Calculated properties

formula & case & method & remark & top-interface n-type SBH change from its stoichiometric value [eV] \\
\hline
shorted FeCAP made of (001)-oriented Pca21 Hf0.5Zr0.5O2 and Mo(110) electrodes & 8 cation layers, chemically ordered alloy, body-centered cubic Mo strained into lattice match with the film, sharp-interface monodomain model, P relative to Fm-3m fluorite, top-interface O excess of 1/2 per terminating cation, polarized from bottom to top & LDA on r²SCAN+rVV10 geometries & not checked against measurements & 0.10 \\
tetragonal (P4mm) PbTiO3(001) sandwiched between short-circuited Pt(001) electrodes & 17 cation planes thick, ending in PbO, fcc Pt strained to fit the film, abrupt single-domain model, with Sr in place of all the outermost cations at its top interface, polarized away from the top interface & RPBE on r²SCAN+rVV10 geometries & not checked against measurements & 0.24 \\